Within CCSD(T)//PBE0-D3(BJ), the gas-phase reaction LaCp3 + HF → LaCp2F + CpH (remark: not checked against measurements; the saddle lies below the separated products; the reactants first form a complex; the barrier from the reactants' complex may be much higher) is found to have a single-step enthalpy of the transition state relative to separated reactants at 298 K of -9.1 kJ/mol. Within r2SCAN with semicore states, an In atom (bonded to 5 O at 2.04 to 2.33 Å) in a-InGaZnO (In:Ga:Zn = 2:1:1) (pristine, quenched model 4) (remark: such values missed their lab check, which had only other elements; a learned potential made the glass) is found to have a QCC C_Q for In-115 of 220 MHz.